Computed values

* C₁₂H₈O₂S (space group No. 15), under 1.5 GPa: r²SCAN+D3(BJ) calculated E_gap 2.9 eV
* Ag2ZnSiS2Te2 (space group C2): PBEsol+D3(BJ) calculated E_gap 0.7 eV
* Ti2MoGe6 (space group C222), +1% biaxial strain in the (001) plane: DFT (r2SCAN) calculated E_gap 0.0 eV
* V₂CSb (space group No. 194), biaxially strained by +1.5% in the (0001) plane: hybrid DFT (HSE06) calculated E_gap 0.0 eV
* Al₂In₄P₅As (space group No. 156), (0001)-plane biaxial strain: +1.6%, cell clamped out of plane: TPSS calculated E_gap 0.8 eV
* AlRb₃F₆ (space group No. 139), using the Cs₃AlF₆ cell parameters: vdW-DF-cx calculated E_gap 5.4 eV
* BiSc₂SbS₆ (space group No. 8), using the Sc₂BiSbSe₆ cell parameters: DD-RSH-CAM calculated E_gap 2.1 eV
* LaBiS (space group P4/nmm), -0.8% biaxial strain in the (001) plane: hybrid DFT (HSE06) calculated E_gap 0.0 eV
* Mg₆Ba₂Si₂Ge (space group No. 46): HSEsol calculated E_gap 0.0 eV
* Sn₄S₆TeSe (space group No. 6), using the W₄S₆TeSe cell parameters: DFT (LDA) calculated E_gap 0.0 eV
* Al₃InSTe₅ (space group No. 8), under 1.5 GPa: DD-r²SCANH calculated E_gap 1.4 eV
* Ag₂GeSSe₂ (space group No. 36), biaxially strained by -2.4% in the (001) plane: DFT (PBEsol) calculated E_gap 0.0 eV
* Fe5Si (space group P4/mmm): hybrid DFT (HSE06) calculated E_gap 0.0 eV
* NbW2S4Se2 (space group P-3m1): DFT (LDA) calculated E_gap 0.0 eV
* RuPd3Ge2Si2 (space group P4mm), +1.5% biaxial strain in the (001) plane: BLYP calculated E_gap 0.0 eV
* FeTa₆P₂ (space group No. 189), shear strain of +3.38% between the [11̄00] and [112̄0] directions: HSE12s+SOC calculated E_gap 0.0 eV